First-principles data

At the DFT-r2SCAN level, TlCd$_{2}$InF$_{8}$ (P2/m) shows a nearest neighbours (In–F) of 2.07 Å, a nearest neighbours (Cd–F) of 2.21 Å and a nearest neighbours (Tl–F) of 2.55 Å.

At the DFT-r2SCAN level, Zr$_{3}$Zn$_{2}$Al (Cmmm) shows a nearest neighbours (Zr–Zn) of 2.87 Å and a nearest neighbours (Zr–Al) of 2.90 Å.

According to DFT-r2SCAN, Cu$_{2}$CrTi$_{3}$S$_{8}$ (R$\bar{3}$m) has a nearest neighbours (Cu–S) of 2.24 Å, a nearest neighbours (Cr–S) of 2.42 Å and a nearest neighbours (Ti–S) of 2.44 Å.

At the DFT-r2SCAN level, NiPt (Pm) shows a nearest neighbours (Ni–Pt) of 2.53 Å and a nearest neighbours (Ni–Ni) of 2.54 Å.

At the DFT-r2SCAN level, CsPaB$_{2}$O$_{6}$ (Pmn2$_{1}$) shows a nearest neighbours (B–O) of 1.36 Å, a nearest neighbours (Pa–O) of 2.11 Å and a nearest neighbours (Cs–O) of 3.22 Å.

According to DFT-r2SCAN, Zr$_{2}$SeS$_{2}$ (Immm) has a nearest neighbours (Zr–S) of 2.56 Å and a nearest neighbours (Zr–Se) of 2.70 Å.

At the r2SCAN+rVV10 level, Ba$_{4}$BiTe$_{3}$ (Pm$\bar{3}$m) shows a nearest neighbours (Ba–Bi) of 3.52 Å and a nearest neighbours (Ba–Te) of 3.52 Å.

At the r2SCAN+rVV10 level, Tl$_{2}$HgBe$_{2}$Cl$_{6}$ (P$\bar{1}$) shows a nearest neighbours (Be–Cl) of 1.97 Å, a nearest neighbours (Tl–Cl) of 3.12 Å and a nearest neighbours (Tl–Hg) of 3.33 Å.

According to r2SCAN+U, CrVO$_{3}$ (P1) has a nearest neighbours (V–O) of 1.94 Å and a nearest neighbours (Cr–O) of 1.96 Å.

According to DFT-r2SCAN, Rb$_{2}$Al$_{2}$V$_{2}$O$_{9}$ (P$\bar{1}$) has a nearest neighbours (V–O) of 1.63 Å, a nearest neighbours (Al–O) of 1.70 Å and a nearest neighbours (Rb–O) of 2.88 Å.

According to r2SCAN+rVV10, RbAgBiCl$_{6}$ (C2) has a nearest neighbours (Ag–Cl) of 2.46 Å, a nearest neighbours (Bi–Cl) of 2.61 Å and a nearest neighbours (Rb–Cl) of 3.23 Å.

At the DFT-r2SCAN level, UPd2Na2S4 (C2/m) shows a nearest neighbours (Pd–S) of 2.36 Å, a nearest neighbours (U–S) of 2.65 Å and a nearest neighbours (Na–S) of 2.91 Å.

At the DFT-r2SCAN level, Nb4Co5Sb5 (I-4) shows a nearest neighbours (Nb–Co) of 2.44 Å and a nearest neighbours (Co–Sb) of 2.50 Å.

At the r2SCAN+rVV10 level, TlPb$_{2}$LaS$_{4}$ (P2/m) shows a nearest neighbours (La–S) of 2.88 Å, a nearest neighbours (Pb–S) of 2.92 Å and a nearest neighbours (Tl–S) of 3.05 Å.

At the DFT-r2SCAN level, Co$_{2}$AuS$_{4}$ (Fd$\bar{3}$m) shows a nearest neighbours (Co–S) of 2.26 Å and a nearest neighbours (Au–S) of 2.39 Å.

According to DFT-r2SCAN, BaIrZnIn$_{2}$ (P4/mmm) has a nearest neighbours (Ir–Zn) of 2.49 Å, a nearest neighbours (Ir–In) of 2.58 Å and a nearest neighbours (Ba–In) of 3.58 Å.

According to r2SCAN+rVV10, C$_{14}$H$_{14}$Cl$_{2}$HgN$_{2}$O (P$\bar{1}$) has a nearest neighbours (H–Cl) of 2.52 Å.

According to DFT-r2SCAN, Rh$_{2}$Ga (P6$_{3}$/mmc) has a nearest neighbours (Rh–Ga) of 2.48 Å and a nearest neighbours (Rh–Rh) of 2.60 Å.

At the DFT-r2SCAN level, Ti$_{8}$GeSb$_{2}$ (C2/m) shows a nearest neighbours (Ti–Ge) of 2.65 Å, a nearest neighbours (Ti–Ti) of 2.71 Å and a nearest neighbours (Ti–Sb) of 2.79 Å.

At the DFT-r2SCAN level, LaRh$_{2}$GaAs (P4/nmm) shows a nearest neighbours (Rh–As) of 2.44 Å, a nearest neighbours (Rh–Ga) of 2.54 Å and a nearest neighbours (La–Rh) of 3.20 Å.

According to r2SCAN+U, Li$_{3}$Mn$_{4}$PaO$_{12}$ (Im$\bar{3}$) has a nearest neighbours (Mn–O) of 1.89 Å, a nearest neighbours (Li–O) of 2.02 Å and a nearest neighbours (Pa–O) of 2.45 Å.

At the DFT-r2SCAN level, RbBeCrS$_{3}$ (Cmcm) shows a nearest neighbours (Be–S) of 2.08 Å, a nearest neighbours (Cr–S) of 2.43 Å and a nearest neighbours (Rb–S) of 3.32 Å.

At the r2SCAN+rVV10 level, CsRbOsO4 (I-4) shows a nearest neighbours (Os–O) of 1.77 Å, a nearest neighbours (Rb–O) of 2.79 Å and a nearest neighbours (Cs–O) of 2.98 Å.

According to r2SCAN+rVV10, Rb$_{2}$UO$_{2}$I$_{4}$ (C2/m) has a nearest neighbours (U–O) of 1.77 Å, a nearest neighbours (U–I) of 3.05 Å and a nearest neighbours (Rb–O) of 3.30 Å.

At the r2SCAN+rVV10 level, CsSbBr$_{4}$ (P2$_{1}$/c) shows a nearest neighbours (Sb–Br) of 2.60 Å and a nearest neighbours (Cs–Br) of 3.59 Å.

According to r2SCAN+U, CsMgMoF$_{6}$ (Imma) has a nearest neighbours (Mg–F) of 1.93 Å, a nearest neighbours (Mo–F) of 2.05 Å and a nearest neighbours (Cs–F) of 3.12 Å.

At the r2SCAN+rVV10 level, Pb$_{5}$CdTe$_{6}$ (C2/m) shows a nearest neighbours (Cd–Te) of 3.07 Å and a nearest neighbours (Pb–Te) of 3.21 Å.

According to DFT-r2SCAN, Y$_{2}$Rh$_{5}$GaB$_{2}$ (P4/mbm) has a nearest neighbours (Rh–B) of 2.23 Å, a nearest neighbours (Rh–Ga) of 2.69 Å and a nearest neighbours (Y–B) of 2.70 Å.

At the DFT-r2SCAN level, Ba$_{2}$RhAu (P2$_{1}$/m) shows a nearest neighbours (Rh–Au) of 2.82 Å and a nearest neighbours (Ba–Rh) of 3.23 Å.

At the r2SCAN+rVV10 level, Ac$_{4}$Bi$_{2}$N$_{2}$S (C2/m) shows a nearest neighbours (Ac–N) of 2.38 Å, a nearest neighbours (Ac–S) of 3.01 Å and a nearest neighbours (Bi–Bi) of 3.17 Å.

According to DFT-r2SCAN, FeCo5Zn2B2 (P4/mbm) has a nearest neighbours (Co–B) of 2.01 Å, a nearest neighbours (Fe–Co) of 2.39 Å and a nearest neighbours (Zn–B) of 2.43 Å.

At the DFT-r2SCAN level, TiTaMnFe (F$\bar{4}$3m) shows a nearest neighbours (Ta–Mn) of 2.59 Å, a nearest neighbours (Ti–Fe) of 2.59 Å and a nearest neighbours (Ti–Mn) of 2.59 Å.